Simulation summary

Compound, Symmetry, Functional, Remark, Result
Mn2NiTe6, "P-31m, no. 162", r2SCAN+rVV10, -, "unsigned on-site spin magnetic moment (Ni, w/ SOC) 0.26 Bohr magnetons; unsigned on-site spin magnetic moment (Mn, w/ SOC) 3.64 Bohr magnetons; spin contribution to the total magnetic moment with SOC 6.53 μB per formula unit"
CaAu8Ga4, I4/mmm, r²SCAN, -, volume per atom 18 Å³/atom
Y2PoSe2, Immm, r2SCAN+rVV10, -, electron density-of-states effective mass 1.0 m_0; effective density of states at the conduction band edge at 300 K 2.7e+19 cm⁻³; splitting between the lowest and second-lowest conduction bands 0.37 eV; hole mass 0.39 m_0; hole DOS effective mass 0.54 m_0; 300 K effective density of valence-band states N_V 1e+19 cm⁻³
La6GeAs5, C2/m, r2SCAN+rVV10, -, λ at the reflectance dip 480 nm; minimum reflectance of the dip 28 %
K6O23U5V2, "P21/c, no. 14", r²SCAN, -, V_zz(V) 5.44 ×10²¹ V/m²; η of the EFG at V 0.07; modulus of the vanadium nuclear quadrupole coupling e²Qq/h 6.84 MHz; highest-frequency V NQR line 1.47 MHz
C24H42As2Cl2Pd, "P-1, no. 2", r2SCAN+rVV10 shifted to the HSE06 gap, -, RI (long-wavelength limit) 1.78; ion-clamped dielectric constant 3.17; n at 589 nm 1.83; static electronic birefringence 0.141; optical anisotropy Δn (589 nm) 0.184; Abbe coefficient 19
Ag2Mg8Ni, "C2/m, no. 12", r²SCAN, -, "ħω_p (intraband, unscreened) 6.00 eV; smallest eigenvalue of the unscreened plasma frequency tensor 5.26 eV; energy of the lowest plasmon mode 10.40 eV; LSPR quality factor −ε′/ε″ (λ = 633 nm) 0.91; solar absorptivity of the opaque material 22 %; light transmittance τ_v of a 10 nm layer 20 %"
(NH4)2Cu3(PO3F)4, P21/c, HSE, -, computed E_g (direct) 4.16 eV
B10O21Pb6, "P-1, no. 2", r²SCAN, -, 6s-projected electron count per Pb site in the occupied bands 1.8; Pb 6s-band center vs. VBM (occupied states) -5.39 eV; 6p-projected electron count per Pb site in the occupied bands 0.9; Pb 6p-band center vs. VBM (occupied states) -3.11 eV; 2p-projected electron count per B site in the occupied bands 1.1; B 2p-band center vs. VBM (occupied states) -5.62 eV
Na2Ag2Br5, Ima2, r2SCAN+rVV10, -, "4d-projected electron count per Ag site in the occupied bands 9.8; silver 4d band centre (filled states only, Fermi level at zero) -2.84 eV; 4p-projected electron count per Br site in the occupied bands 5.6; bromine 4p band centre (filled states only, Fermi level at zero) -2.23 eV"
Rb2SrU2O7, I4/mmm, r2SCAN+U, -, electron eff. mass (ab plane) 3.2 m_0
Ta5Rh4Ir, P4/mmm, r²SCAN, -, volume per atom 16 Å³/atom
CsRb2PtO4, Immm, r2SCAN shifted to the HSE06 gap, -, index of refraction along a at a wavelength of 589 nm 1.82; n_b(589 nm) 2.65; refractive index at 589 nm for light polarized along c 2.51
MgO6Sr2Te, "C2/m, no. 12", r²SCAN, -, calculated density 5.65 g/cm³
C15 Pt2Tm, -, r²SCAN, 4f levels left out, computed E_gap 0.0 eV
In2Mg3Y, "C2/m, no. 12", r²SCAN, -, K_0 50 GPa